Computed values

antipolar orthorhombic (Pbca) Hf0.5Zr0.5O2 with Lu on 6.25% of the cation sites and compensating vacancies on 1.56% of the O sites, clamped to the polar phase's (111) plane at +2% biaxial strain, in its own lowest orientation, one quasi-random Hf15Zr15Lu2O63 cell | r2SCAN+rVV10 | effective coordination number of Lu: 6.4 | mean bond length of Lu: 2.236 Å | effective coordination number of Hf: 6.7 | mean bond length of Hf: 2.145 Å | effective coordination number of Zr: 6.7 | mean bond length of Zr: 2.158 Å